Q: What does r2SCAN meta-GGA give for Cd at the Li position (Cd(Li)) (4-fold site) in LiH2N (C2) (1/8 substitution) (remark: doubtful: it includes the strain energy of another functional's geometry)?
A: The substitutional energy is 3.5 eV.